CrNi2 (#139), Ni_Cr^0, 27 atoms/cell by r2SCAN -> average DOS within approximately ±0.4 eV of the Fermi level 1.170 states/eV per atom
In3GaNAs3 (P1) by optPBE-vdW -> average DOS within approximately ±0.4 eV of the Fermi level 0.109 states/eV per atom
Al4Hf2ZrC6 (#166), Zn_Al (site 1 of 2), site fraction 1/16 by r2SCAN -> average DOS within approximately ±0.4 eV of the Fermi level 0.155 states/eV per atom
GdNi2 (#227), Ca_Gd, 25% Ca doping by PBEsol -> average DOS within approximately ±0.4 eV of the Fermi level 0.760 states/eV per atom, DOS spin polarization near EF 0.36 %, total spin moment per cell 21.08 μB, largest on-site spin moment 6.988 μB
CaZnIn5 (P4/mmm), Au substituting for Zn, 1 in 4 by vdW-DF3-opt2 -> average DOS within approximately ±0.4 eV of the Fermi level 0.442 states/eV per atom
IrPtNi4Al6 (#1), Ge_Al (site 4 of 6), site fraction 1/18 by HSE06 -> average DOS within approximately ±0.4 eV of the Fermi level 0.244 states/eV per atom
HfZrAs2S2 (#5), P_As, site fraction 1/10 by BEEF-vdW -> average DOS within approximately ±0.4 eV of the Fermi level 0.189 states/eV per atom
lacunar spinel V4AlS8 (#216), Se_S (4-fold site), site fraction 1/16 by r2SCAN -> average DOS within approximately ±0.4 eV of the Fermi level 0.300 states/eV per atom, DOS spin polarization near EF -35.90 %, total spin moment per cell 10 μB, largest on-site spin moment 1.344 μB
MgAgBi (P4/nmm), Ge substituting for Bi, 1 in 8 by LDA -> average DOS within approximately ±0.4 eV of the Fermi level 0.243 states/eV per atom
Mg2Hf2Zr (#139), V_Zr^0, 25 atoms/cell by PBEsol -> average DOS within approximately ±0.4 eV of the Fermi level 0.837 states/eV per atom
Ti5VGa6 (Immm), neutral Ga-on-Ti antisite (site 2 of 3), 36-atom cell by PBEsol -> average DOS within approximately ±0.4 eV of the Fermi level 0.655 states/eV per atom
TaCo4Ag (#216) by HSE06 -> average DOS within approximately ±0.4 eV of the Fermi level 0.499 states/eV per atom, DOS spin polarization near EF -39.27 %, largest on-site spin moment 1.907 μB
Ti2InN (P63/mmc), Sb substituting for Ti, 1 in 16 by TM -> average DOS within approximately ±0.4 eV of the Fermi level 0.549 states/eV per atom
Au3Ag2In (#10) by optB88-vdW -> average DOS within approximately ±0.4 eV of the Fermi level 0.297 states/eV per atom
FeAl (Pm-3m), Os substituting for Fe, 1 in 16 by PBEsol -> average DOS within approximately ±0.4 eV of the Fermi level 1.133 states/eV per atom, DOS spin polarization near EF -59.00 %, total spin moment per cell 11.18 μB, largest on-site spin moment 0.885 μB
Ba4RhO (#10), Rh_i^0, 24 atoms/cell by r2SCAN -> average DOS within approximately ±0.4 eV of the Fermi level 0.570 states/eV per atom
hexagonal BaFeO3 by PBEsol -> average DOS within approximately ±0.4 eV of the Fermi level 0.259 states/eV per atom, DOS spin polarization near EF -55.00 %, largest on-site spin moment 3.416 μB
Sr3Nb4O12 (#204), W_Nb, site fraction 1/8 by HSE06 -> average DOS within approximately ±0.4 eV of the Fermi level 0.171 states/eV per atom
WCr5 (P-1) by r2SCAN -> average DOS within approximately ±0.4 eV of the Fermi level 0.664 states/eV per atom, polycrystalline shear modulus in the Voigt-Reuss-Hill approximation 134.4 GPa, modulus of elasticity (Hill average) 347.9 GPa, Poisson's ratio (Voigt–Reuss–Hill average) 0.294, aggregate compressional wave velocity VP 6.758 km/s, vt (polycrystal) 3.651 km/s
SrCaNb2O6 (#121) by PBEsol -> average DOS within approximately ±0.4 eV of the Fermi level 0.282 states/eV per atom
FePtPdCu (#119), Al_Pt, site fraction 1/8 by r2SCAN -> average DOS within approximately ±0.4 eV of the Fermi level 0.431 states/eV per atom, DOS spin polarization near EF -42.25 %, total spin moment per cell 30.84 μB, largest on-site spin moment 3.447 μB
MgZr3 (#123), Hf_Zr (next to 12 Zr), site fraction 1/27 by SOGGA -> average DOS within approximately ±0.4 eV of the Fermi level 0.984 states/eV per atom
V4InC2Sb (#187), Hg_In, site fraction 1/4 by PBEsol -> average DOS within approximately ±0.4 eV of the Fermi level 0.786 states/eV per atom
HfTiSi (#157), Sc_Ti, site fraction 1/9 by r2SCAN+SOC -> average DOS within approximately ±0.4 eV of the Fermi level 0.643 states/eV per atom